Computed values

- the reaction SiF3N(CH3)2* → SiF2N(CH3)2* + F* on Si-terminated Mo3Si(110): harmonic transition-state theory on RPBE//rev-vdW-DF2 (remark: the barrier may be too low, as DFT didn't follow the whole path; DFT didn't follow the whole path; the reactant is unbound in this method, so this means little) log10 k_fwd (s⁻¹) at 200 °C 2.7, log10 k_fwd (s⁻¹) at 300 °C 4.1, log10 k_fwd (s⁻¹) at 400 °C 5.0
- the reaction MoO2I2* → MoOI2* + O* on Mo(110) precovered with 23.2 B per nm², 1.12 nm² cell: harmonic transition-state theory on optB88-vdW//rev-vdW-DF2 (remark: the same calculation in rev-vdW-DF2 missed its lab check on clean surfaces' barriers; the path may rise further; only an estimate, as no saddle converged; may be too fast, as any rise to the separated fragments isn't counted) log10 k_fwd (s⁻¹) at 200 °C 10.1, log10 k_fwd (s⁻¹) at 300 °C 10.4, log10 k_fwd (s⁻¹) at 400 °C 10.7, log10 γ at 300 °C, γ = reaction probability per gas-surface collision 0.0
- H elimination from cyclo[C(CH2CH3)CH2CH2CH2CH2]* to give cyclo[C(CH2CH3)CH2CH2CH2CH]* + H* on the Si-terminated (011) face of IrSi (b < a < c): harmonic transition-state theory on optB88-vdW//rev-vdW-DF2 (remark: the same calculation in rev-vdW-DF2 missed its lab check on barriers) log10 k_fwd (s⁻¹) at 200 °C 3.4, log10 k_fwd (s⁻¹) at 300 °C 5.1, log10 k_fwd (s⁻¹) at 400 °C 6.3, log10 of the site-normalized backward rate constant in s⁻¹ at unit coverages, 300 °C 7.9
- reaction Rh(cod)(Cp)* → Rh(cod)* + (Cp)* on Rh(111), cod: 1,5-cyclooctadiene: harmonic transition-state theory on optB88-vdW//rev-vdW-DF2 (remark: the same calculation in rev-vdW-DF2 missed its lab check on barriers; the path may rise further; only an estimate, as no saddle converged) log10 k_fwd (s⁻¹) at 200 °C 8.6, log10 k_fwd (s⁻¹) at 300 °C 9.3, log10 k_fwd (s⁻¹) at 400 °C 9.8, log10 of the site-normalized backward rate constant in s⁻¹ at unit coverages, 300 °C -9.2, log10 γ at 300 °C, γ = reaction probability per gas-surface collision 0.0